1. Cu₄CdZnSn₂S₈ (P4̄2m, tetragonal): r²SCAN+rVV10 E_form -0.5 eV per atom
2. MnPtAl (P6₃/mmc, hexagonal): DFT-r2SCAN E_form -0.8 eV per atom
3. Ca₁₄CuCdO₁₆ (Pmmm, orthorhombic): r²SCAN+U E_form -3.0 eV per atom
4. Rb2WO4 (C2/m): DFT-r2SCAN E_form -2.4 eV per atom
5. Tl3NbS4 (I-43m): HSE06+D3 E_form -0.7 eV per atom
6. Mg₂PdIn (F4̄3m, cubic): DFT-r2SCAN E_form -0.4 eV per atom
7. NbVO₅ (P4/n, tetragonal): r²SCAN+U+rVV10 E_form -2.6 eV per atom
8. Ba₅Ga₂Bi (I4/mcm, tetragonal): DFT-r2SCAN E_form -0.6 eV per atom